The reaction PH2C(CH3)3(g) → PHC(CH3)3* + H* (dissociative adsorption; PHC(CH3)3 goes to the In atom and H to the P atom) at two top atoms that surface each other across a trough (bare In and bare P) on clean InP(110) (1.47 nm² cell) was studied in r2SCAN+rVV10, where its TS bond length of the new P-In bond equals 2.58 Å, its TS bond length of the new H-P bond equals 1.58 Å, its saddle-point distance R(P···H) of the bond broken in the reaction equals 1.98 Å and its imaginary wavenumber of the transition state (lower limit) equals 289 cm-1.